Q: What does DFT (PBEsol) give for a neutral P vacancy defect (v<sub>P</sub>) (site 4 of 6) in InGa<sub>4</sub>BP<sub>6</sub> in P1, triclinic (supercell size: 24 atoms, reference: pure elements)?
A: The formation energy is 2.37 eV.

Task: estimate the vdW-DF result for a neutral Cu vacancy defect (v<sub>Cu</sub>) (8-fold site) in Sr<sub>5</sub>Cu<sub>3</sub> in Fmmm, orthorhombic (supercell of 32 atoms, under copper-rich conditions) (remark: doubtful: it includes the strain energy of another functional's geometry).
Answer: formation energy 1.10 eV

Q: What does hybrid DFT (HSE06) give for a neutral Ca antisite on the Pd site (Ca<sub>Pd</sub>) in CaPd<sub>4</sub>Au<sub>8</sub> in C2/m, monoclinic (supercell size: 26 atoms, reference: pure elements) (remark: doubtful: it includes the strain energy of another functional's geometry)?
A: The formation energy is -0.52 eV.

Task: estimate the r2SCAN+SOC result for a neutral Al vacancy in Y2PtAl in P4/mmm (32-atom cell, from the pure elements) (remark: doubtful: it includes the strain energy of another functional's geometry).
Answer: formation energy 1.07 eV

Q: What does PET-OMat-S (machine-learned potential) give for a neutral Al vacancy defect (v<sub>Al</sub>) (site 3 of 3) in ordered Ga<sub>0.25</sub>Al<sub>0.75</sub>As<sub>0.5</sub>Sb<sub>0.5</sub> in R3m, rhombohedral (supercell size: 32 atoms, reference: pure elements)?
A: The formation energy is 2.36 eV.

Task: estimate the DFT (PBEsol) result for a neutral C interstitial in TiMnAl2 in P4/mmm (32-atom cell, from the pure elements).
Answer: formation energy -0.75 eV

Q: What does WC give for a neutral O vacancy defect (v<sub>O</sub>) (next to 3 Sc and 1 Zn) in ordered Sc<sub>2</sub>Cd<sub>0.5</sub>Zn<sub>0.5</sub>O<sub>4</sub> in F-43m, cubic (supercell size: 28 atoms, reference: pure elements) (remark: doubtful: it includes the strain energy of another functional's geometry)?
A: The formation energy is 5.92 eV.

Q: What does SevenNet-0 (machine-learned potential) give for a neutral O interstitial in Sc2In2S in R-3m (35-atom cell, from the pure elements)?
A: The formation energy is -3.94 eV.